Simulation summary

## tetragonal Cs2NiCl5 (space group #107)
SOGGA results
hole mass (harmonic mean over directions): 1.850 m_e
shear modulus (Hill average): 6.05 GPa
Young's modulus (Hill average): 15.42 GPa
elastic constant C11: 17.48 GPa
elastic constant C12: 6.61 GPa
elastic constant C13: 8.95 GPa

## Be3Se2S (space group C2/m)
rev-vdW-DF2 results
hole mass (harmonic mean over directions): 0.596 m_e
shear modulus (Hill average): 21.02 GPa
Young's modulus (Hill average): 53.12 GPa
highest zone-centre vibration of the computed cell: 582.0 cm⁻¹
energy of mixing from BeSe and BeS in the P-3m1 structure: 2.891 meV/atom
Poisson's ratio (Hill average): 0.264

## triclinic AgZnPS3O (space group #1)
LMBJ results
remark: doubtful
hole mass (harmonic mean over directions): 1.587 m_e

## Ca4Tl4S4BrCl3 (space group R3m)
vdW-DF-C09 results
hole mass (harmonic mean over directions): 0.621 m_e

## Ga6Te2Se3S (space group Cm), sheet, 2 layers
PBEsol+D3(BJ) results
hole mass (harmonic mean over directions): 0.494 m_e

## hexagonal NiO2 (space group #186), free-standing 2D crystal, 3 ML
r²SCAN+rVV10 results
hole mass (harmonic mean over directions): 2.807 m_e

## tetragonal MgAl2S4 (space group #121)
DFT (PBEsol) results
hole mass (harmonic mean over directions): 1.099 m_e
shear modulus (Hill average): 20.31 GPa
Young's modulus (Hill average): 52.80 GPa
elastic constant C11: 66.43 GPa
elastic constant C12: 53.12 GPa
elastic constant C13: 27.39 GPa

## monoclinic Sb2S3 (space group #11)
r²SCAN+rVV10 results
hole mass (harmonic mean over directions): 0.279 m_e